| Compound | Space group | Case | Method | Remark | Result |
|---|---|---|---|---|---|
| gaseous CH3NCHC(CH2)OH | - | 10 Pa in a N2 background of 100 Pa | unimolecular rate theory on PBE0-D3(BJ) | the same calculation in ωB97M-V missed its lab check on main-group rates; faster routes may be missing | log10 of an upper bound on the total one-step unimolecular decomposition rate in s⁻¹ (100 °C) -27.4; log10 of an upper bound on the total one-step unimolecular decomposition rate in s⁻¹ (200 °C) -17.6; log10 of an upper bound on the total one-step unimolecular decomposition rate in s⁻¹ (300 °C) -11.2; log10 of an upper bound on the total one-step unimolecular decomposition rate in s⁻¹ (400 °C) -6.6; temperature at which an upper bound on the total one-step unimolecular decomposition rate reaches 0.01 s⁻¹ 550 °C |
| third transition state in the aqueous cleavage of the Zn-O bond of Zn(OH)(H2O)2-OZn(OH)(H2O)2 (a cluster model of an oxide of In, Ga, Zn or Sn, such as IGZO or ITO) by oxalic acid | - | 3 further explicit waters, etchant at 1 mol/L, a path on which the metal first binds the new group; at this point: Zn-O breaks | B3LYP-D4/C-PCM | - | Zn-O distance (bond to the leaving group) 2.749 Å; magnitude of the imaginary frequency 98 cm-1 |
| vacancy-compensated Ca-doped Pca2₁ HfO2, Ca on 3.12% of cation sites and vacancies on 1.56% of O sites | - | (001) film, biaxial strain ε = 0%, one quasi-random cation arrangement in a Hf31CaO63 cell | r2SCAN+rVV10 | not checked against measurements | lattice constant a 5.235 Å; lattice constant b 5.021 Å; lattice constant c 5.063 Å |
| reaction Ta(CH3)* → Ta* + CH3* on Si-terminated TaSi2(10-12) | - | - | RPBE//rev-vdW-DF2 | this method puts whole depositions too far uphill | reaction energy (each species adsorbed separately) 0.67 eV |
| OH-terminated amorphous Al2O3 (7.2 OH nm⁻²) | - | reaction Mo(CO)6 → Mo(CO)5* + CO at a full inhibitor layer of ethanol (bound by EtOH + OH* → C2H5O* + H2O; 5.4 per nm²), 1.11 nm² supercell, gas pressure 10 Pa | transition-state theory on ωB97M-V//r2SCAN+rVV10 | not checked against measurements; a higher saddle may lie on the way; a surface atom is drawn up, over an unknown barrier; an unconfirmed saddle; one patch of a glass that a learned potential made; the slab has a lower form; with estimated vibrations | log10 of the rate constant of the reaction from the adsorbed state in s⁻¹ (250 °C) -15.0 |
| free pair of neutral molybdenum and silver atoms | - | classical trajectories on the repulsive branch of the lowest potential curve found, at the stated c.m. energy | scalar-relativistic CCSD(T) | not checked against measurements; less sure, as one determinant describes the pair poorly | momentum-transfer cross section (at 100 eV) 4.87 Å²; momentum-transfer cross section (at 300 eV) 3.12 Å²; momentum-transfer cross section (at 1000 eV) 1.81 Å²; momentum-transfer cross section (at 3000 eV) 0.983 Å² |
| amorphous indium-zinc oxide (1:1 In:Zn) | - | O atom (bonded to 3 In and 1 Zn at 2.04 to 2.28 Å), melt-quench model no. 3, without defects | r2SCAN with semicore states | such values missed their lab check; a learned potential made the glass | quadrupole coupling C_Q of ¹⁷O -1.91 MHz |
| (101) face of alpha-cristobalite SiO2 carrying 4.9 hydroxyls per square nanometre as single silanols | - | Cl atom (in Cl3HfMgO; bonded to Hf; accepting an H bond from O; one of 2 alike) of the adsorbed product of the step Mg-O-H* + HfCl4 → Mg-O-HfCl3* + HCl (earlier: MgCp2 binds at O-H and loses Cp as CpH, then H2O replaces the grafted group's Cp with OH, releasing CpH), adsorbate coverage of 0.61 per nm² | PBEsol ΔSCF on r2SCAN+rVV10 geometries | not checked against measurements; the product may have lower forms | core-level Cl 2p3/2 binding-energy shift (relative to Cl bonded to Hf in gaseous HfCl4) -1.02 eV |
| rutile germanium dioxide | - | Si interstitial, in the lowest-energy configuration along its migration path | HSE06 | not checked against measurements | relaxation volume (charge +4, Fermi level at the valence band top) 20.9 Å³; relaxation volume (charge +4, Fermi level at the conduction band bottom) 54.7 Å³ |
| the reaction Ru(acac)2(CO)2* → Ru(CH3C(O)CHC(CH2)O)(acac)(CO)2* + H* on Ru(0001) precovered with 1.3 acac per nm² | - | 1.59 nm² cell, acac: acetylacetonate | harmonic transition-state theory on r2SCAN+rVV10//rev-vdW-DF2 | the same calculation in rev-vdW-DF2 missed its lab check on clean surfaces' barriers; the barrier may be too high, as the path starts above the reactants' lowest state; may be too fast, as any rise to the separated fragments isn't counted | log10 of the forward rate constant in s⁻¹ (200 °C) 9.6; log10 of the forward rate constant in s⁻¹ (300 °C) 10.3; log10 of the forward rate constant in s⁻¹ (400 °C) 10.8 |
| freestanding HfO2 membrane with (110) faces and 5 cation layers, derived from the polar oIII polymorph (Pca2_1) | - | bulk polarization along c, pristine surfaces | r2SCAN+rVV10 | not checked against measurements | mean bond length in cation layer 1 (counted from the face with the higher vacuum level) 2.032 Å; mean bond length in cation layer 2 (counted from the face with the higher vacuum level) 2.133 Å; mean bond length in cation layer 3 (counted from the face with the higher vacuum level) 2.126 Å; mean bond length in cation layer 4 (counted from the face with the higher vacuum level) 2.127 Å; mean bond length in cation layer 5 (counted from the face with the higher vacuum level) 2.061 Å |
| Si(100)-(2×1):H with one H per dimer atom | - | reaction AcOH → C2H4O2* (in which the surface's Si-Si bond parts; AcOH = acetic acid), surface cell area 1.18 nm² | optB88-vdW//r2SCAN+rVV10 | not checked against measurements | reaction energy (from the separated reactants to the adsorbed products, with the surface annealed) -0.73 eV |
| N(CH3)3 loss from AlH(N(CH3)3)* to give AlH* + N(CH3)3* on rhodium (111) | - | - | harmonic transition-state theory on rev-vdW-DF2 | this method missed its lab check on barriers | log10 of the forward rate constant in s⁻¹ (200 °C) 1.2; log10 of the forward rate constant in s⁻¹ (300 °C) 3.4; log10 of the forward rate constant in s⁻¹ (400 °C) 4.9; log10 of the backward rate constant in s⁻¹ (300 °C, per site at unit coverages) 6.7 |
| GaAs (gallium arsenide) | - | As-site Se, [defect] = 1×10²⁰ cm⁻³, q = +1, ignoring scattering from mobile carriers | PBEsol (partly with r2SCAN force constants) + T-matrix and Boltzmann transport | the same calculation in r2SCAN missed its lab check on dopants that give free carriers; the defect's scattering is probably a little low | mean phonon-defect scattering rate from the force-constant change alone (0.5 THz) 0.0030 ns⁻¹; mean phonon-defect scattering rate from the force-constant change alone (1 THz) 0.071 ns⁻¹; mean phonon-defect scattering rate from the force-constant change alone (1.5 THz) 1.1 ns⁻¹; mean phonon-defect scattering rate from the force-constant change alone (2 THz) 6.1 ns⁻¹; mean phonon-defect scattering rate from the force-constant change alone (3 THz) 3.3 ns⁻¹; mean phonon-defect scattering rate from the force-constant change alone (4 THz) 5.2 ns⁻¹ |
| monolayer AlS in the GaSe structure on polar monolayer α-In2Se3 | - | 2×2 on √3×√3 cells, rotated by 30°, the polar layer strained to fit, the polar layer's dipole towards GaSe-type AlS, which lies on its fourfold side | optB86b-vdW | not checked against measurements | conduction band offset (GaSe-type AlS's edge minus the polar layer's) 0.263 eV; conduction band edge of GaSe-type AlS relative to the vacuum below the polar layer -5.479 eV |
| an isolated pair of neutral Xe and La atoms | - | lowest electronic state found, spin-unrestricted | scalar-relativistic CCSD(T) | less sure, as one determinant describes the pair poorly; unlike r2SCAN's | net number of unpaired spins (1.4 Å apart) 1 |
| Ruddlesden-Popper phase Sr5Ti4O13 | - | (001) film clamped to the lattice of SrVO3, space group Ccce, the ideal Ruddlesden-Popper cell's axes a ≤ b | LDA | the same calculation in r2SCAN+rVV10 missed its lab check; r2SCAN+rVV10 missed a lab check of how strain shifts anatase's soft mode | soft-mode frequency along a 137 cm-1; soft-mode frequency along b 137 cm-1; soft-mode frequency along c 196 cm-1; soft-mode share of the ionic permittivity along a 0.17; soft-mode share of the ionic permittivity along b 0.17; soft-mode share of the ionic permittivity along c 0.76 |
| the gas-phase reaction Ga(NEtMe) → GaH + MeN=CHMe | - | - | ωB97M-V//PBE0-D3(BJ) | not checked against measurements; the saddle lies below the separated products | activation enthalpy at 298 K (one step) 135.5 kJ/mol; Gibbs energy of activation at 298 K and 1 bar (one step) 134 kJ/mol; Gibbs energy of activation at 500 K and 1 bar (one step) 133 kJ/mol; Gibbs energy of activation at 700 K and 1 bar (one step) 131 kJ/mol |
| AlCl4* dissociation to AlCl3* + Cl* on the IrAl(110) surface exposing both Al and Ir | - | - | rev-vdW-DF2 | this method puts whole depositions too far uphill | reaction energy (each species adsorbed separately) -0.56 eV |
| dissociative ionization of gaseous RhI3 into RhI2 + I⁺ + 2 e⁻ by electron impact | - | - | r2SCAN-D4//ωB97X-D3(BJ) | not checked against measurements; includes a large, rough spin-orbit shift; a ground state's spin is unsure | thermochemical threshold energy at 0 K 12.08 eV |
| SiCl3I on Si-terminated TiSi(210) (b < c < a setting) | - | - | r2SCAN+rVV10//rev-vdW-DF2 | the same calculation in rev-vdW-DF2 missed its lab check on binding energies | harmonic free energy of adsorption at 10 Pa (200 °C) 0.44 eV; harmonic free energy of adsorption at 10 Pa (300 °C) 0.69 eV; harmonic free energy of adsorption at 10 Pa (400 °C) 0.94 eV |
| free pair of neutral krypton and niobium atoms | - | interaction energy as a fraction of the bare internuclear repulsion, lowest state identified | scalar-relativistic r2SCAN | not checked against measurements | screening function (2.2 Å apart) 0.000151; screening function (2.4 Å apart) 5.3e-05; screening function (2.6 Å apart) 1.01e-05; screening function (2.8 Å apart) -6.06e-06 |
| FeSi-type ruthenium monosilicide | P213 | Cu interstitial, best-case growth conditions for incorporation, μ_Cu = 0 eV with the elemental standard state as zero | r2SCAN with HSE06 band edges | an unsure finite-size correction; a lower state may be missing; not checked against measurements | formation energy with Fermi level at valence band top (charge +1) 3.12 eV; formation energy with Fermi level at valence band top (charge 0) 3.61 eV; formation energy with Fermi level in mid gap 3.49 eV |
| vacancy-compensated Ca-doped Pca2₁ ZrO2, Ca on 3.12% of cation sites and vacancies on 1.56% of O sites | - | film orientation (001), biaxial strain -3%, one Zr31CaO63 SQS, switching path: uniform, polar ↔ spacer layer swap | r2SCAN | the same calculation in r2SCAN+rVV10 missed its lab check; real films switch at far lower fields | intrinsic coercive field from the path's steepest slope (forward) 9.1 MV/cm; intrinsic coercive field from the path's steepest slope (backward) 7.1 MV/cm |